Task: estimate the PBEsol result for diffusion of the Cu self-interstitial along the coincidence interface of Al-terminated θ-CuAl2(001) with N-terminated WC-type TaN(0001) (periodic interface cell with 3:15 surface cells, 15° between the lattices, TaN strain 0.1% × -3.7%) (remark: the same calculation in r2SCAN missed its lab check; an idealized interface).
Answer: segregation energy from the same defect in bulk CuAl2 (negative if bound) -1.28 eV